Simulation summary

Si dangling-bond defect of the Si_2O≡Si type near the interface of Al2O3 on Si(001), 0.6 Å into the Si from interface 1, the upper (001) face of Si against Al2O3, total charge 0, reaction: among the atoms of Si-H + HCl, a step that breaks Si-H and O-H and forms Si-Cl, Al-O and H-H; r²SCAN+rVV10 (remark: one path at one site in one model; a more direct path may be much lower; not checked against measurements); E_TS − [E(neutral passivated site) + E(HCl, gas)]: 0.78 eV